## InNbS2 (space group P-6m2)
r2SCAN+rVV10 results
magnetization M: 0.00 μ_B/atom

## AgZnAl (space group P-3m1)
r²SCAN results
volume per atom: 15.8 A^3/atom